- GaN(0001), with three F for every four top Ga atoms, etch step *GaF2 + *N + HF(g) + H2O(g) → *GaF2-F + *N-H + H2O(g) (HF splitting its H-F bond over GaF2 and N, with H2O as the proton's relay), surface unit cell of 1.05 nm²: r2SCAN+rVV10 (remark: the polar slab has an unscreened field) zero-point correction to the co-adsorption energy of both molecules before reaction 0.21 eV